Computed values

| Crystal | System | Theory | Remark | Result |
|---|---|---|---|---|
| a-InGaO (In:Ga = 3:1) | O atom (bonded to 3 In; 2.54 Å from the defect) at an O vacancy holding two H (charge +2; as one H on metal and a hydroxyl; the missing O was bonded to 3 In and 1 Ga; nearest metals Ga at 2.0 Å, In at 2.1 Å, In at 2.2 Å, In at 2.4 Å and In at 3.6 Å) | LAK on r2SCAN geometries | such values missed their lab check; a learned potential made the glass | ¹⁷O quadrupole coupling C_Q (eQV_zz/h) 4.62 MHz |
| a-GaZnO (Ga:Zn = 1:1) | O atom (bonded to 2 Ga and 2 Zn; 3.47 Å from the defect) at interstitial H (charge -1; as H on metal; nearest metals Zn at 1.7 Å, Zn at 1.7 Å, Ga at 3.1 Å, Ga at 3.2 Å and Ga at 3.4 Å) | LAK on r2SCAN geometries | such values missed their lab check; a learned potential made the glass; usually not the lowest form at this charge | ¹⁷O quadrupole coupling C_Q (eQV_zz/h) -3.24 MHz |
| a-InZnO (In:Zn = 5:1) | O atom (bonded to 3 In and 1 Zn; 2.93 Å from the defect) at an O vacancy holding two H (charge +2; as one H on metal and a hydroxyl; the missing O was bonded to 3 In; nearest metals In at 2.0 Å, In at 2.3 Å, In at 2.7 Å, Zn at 2.8 Å and In at 3.5 Å) | HSE06 on r2SCAN geometries | such values missed their lab check; a learned potential made the glass | ¹⁷O quadrupole coupling C_Q (eQV_zz/h) 1.35 MHz |
| a-InZnO (In:Zn = 1:3) | O atom (bonded to 1 In and 3 Zn; 3.20 Å from the defect) at an O vacancy holding two H (charge 0; as two H on metals; the missing O was bonded to 1 In and 3 Zn; nearest metals In at 2.0 Å, Zn at 2.1 Å, Zn at 2.1 Å, Zn at 2.3 Å and In at 3.3 Å) | HSE06 on r2SCAN geometries | such values missed their lab check; a learned potential made the glass; the sign means little, as η is near 1 | ¹⁷O quadrupole coupling C_Q (eQV_zz/h) -2.66 MHz |
| a-GaZnO (Ga:Zn = 2:1) | O atom (bonded to 2 Ga and 1 Zn; 2.50 Å from the defect) at an O vacancy holding one H (charge +1; as H on metal; the missing O was bonded to 3 Ga; nearest metals Ga at 1.6 Å, Ga at 2.2 Å, Ga at 2.7 Å, Zn at 3.2 Å and Ga at 3.5 Å) | DFT (r2SCAN) | such values missed their lab check; a learned potential made the glass; the sign means little, as η is near 1 | ¹⁷O quadrupole coupling C_Q (eQV_zz/h) -4.43 MHz; asymmetry parameter η of the electric field gradient tensor 0.99 |
| a-InZnO (In:Zn = 1:2) | O atom (bonded to 2 In and 2 Zn at 1.97 to 2.27 Å), pristine, quenched model 5 | HSE06 on r2SCAN geometries | such values missed their lab check; a learned potential made the glass | ¹⁷O quadrupole coupling C_Q (eQV_zz/h) 3.41 MHz |
| a-GaZnO (Ga:Zn = 5:1) | O atom (bonded to 3 Ga and 1 Zn; 3.95 Å from the defect) at an O vacancy with one H 2.9 Å away (charge -1; as H on metal; the missing O was bonded to 3 Ga; the metals nearest to the vacant site are Ga at 1.6 Å, Ga at 1.6 Å, Ga at 2.1 Å, Ga at 3.4 Å and Ga at 3.4 Å) | DFT (r2SCAN) | such values missed their lab check; a learned potential made the glass; metals trap two of the electrons | ¹⁷O quadrupole coupling C_Q (eQV_zz/h) 3.57 MHz; asymmetry parameter η of the electric field gradient tensor 0.40 |
| non-crystalline In–Ga–Zn oxide with [In]:[Ga]:[Zn] = 5:1:6 | O atom (bonded to 1 In, 1 Ga and 1 Zn; 3.10 Å from the defect) at interstitial H (charge +1; as a hydroxyl; nearest metals Zn at 2.4 Å, Ga at 2.6 Å, Zn at 2.6 Å, Zn at 2.7 Å and In at 2.8 Å) | LAK on r2SCAN geometries | such values missed their lab check; a learned potential made the glass | ¹⁷O quadrupole coupling C_Q (eQV_zz/h) 4.29 MHz |